First-principles data

Sc2InAl2N5 (space group R-3m, no. 166), under 12 GPa
functional: mBJ
computed band gap Eg: 1.79 eV

Na2LiO9 (space group Imm2, no. 44)
functional: DFT (r2SCAN)
computed band gap Eg: 0.00 eV

Y3Ag2In (space group P4/mmm, no. 123)
functional: r2SCAN+SOC
computed band gap Eg: 0.00 eV

HfTiZrPd (space group P4mm, no. 99)
functional: MS2
computed band gap Eg: 0.00 eV

Al3InN2PAs (space group P1, no. 1)
functional: AM05
computed band gap Eg: 1.20 eV

Zn2SnTe4 (space group P-42m, no. 111)
functional: HISS+SOC
computed band gap Eg: 0.56 eV

Cs2KNaOI2 (space group Immm, no. 71), ε_biax = -1.2% in the (001) plane
functional: B3LYP+SOC
computed band gap Eg: 3.19 eV

TaNb3Mo4 (space group Pmmm, no. 47)
functional: hybrid DFT (HSE06)
computed band gap Eg: 0.00 eV

LuGa3Al2 (space group P-3m1, no. 164)
functional: r2SCAN-L
computed band gap Eg: 0.00 eV

RbCdInBr6 (space group P312), on the lattice of RbCdInCl6
functional: DFT (LDA)
computed band gap Eg: 2.54 eV

caesium auride oxide (space group P63/mmc, no. 194)
functional: WC
computed band gap Eg: 1.44 eV

SrGeN2O8 (space group C2/m)
functional: CAM-B3LYP
computed band gap Eg: 8.47 eV